Simulation summary

Q: What does B3LYP-D4/C-PCM with 12 explicit outer waters give for [Ga(CH5N)(H2O)5]3+ in water (octahedral, singlet, ligand bound by 1 amine N; ligand, in any protonation state: methylamine)?
A: The mean Ga–N_amine distance is 2.052 Å, the average Ga–O distance to the coordinated water molecules is 2.010 Å, the n_HB donated to outer-shell waters is 11 and the number of HOH···solute hydrogen bonds from the outer waters is 1.